First-principles data

crystal  symmetry  theory  permittivity at 633 nm (ε1)  permittivity at 633 nm (ε2)
Ca3AgAu3  Imm2  r2SCAN  -9.4  13